Hf₂In₅ (P4/mbm) by r2SCAN meta-GGA → cell volume per atom 23 Å3/atom
Ni₉SiSb₂ (R3̄m) by r2SCAN meta-GGA → cell volume per atom 12 Å3/atom
SnGeO₄ (Cmmm) by r2SCAN meta-GGA → cell volume per atom 11 Å3/atom
Sm4Ni3Rh (Pmm2) by r2SCAN meta-GGA → cell volume per atom 21 Å3/atom
Ta₃SiC₂ (P6₃/mmc) by r2SCAN meta-GGA → cell volume per atom 13 Å3/atom
Cs7O2I3 (Cmmm) by r2SCAN+rVV10 → cell volume per atom 40 Å3/atom
Ag₇Hf₆F₃₁ (R3̄) by r2SCAN0 → cell volume per atom 12 Å3/atom
Ca₁₀V₆O₂₅ (P6̄) by r2SCAN meta-GGA → cell volume per atom 14 Å3/atom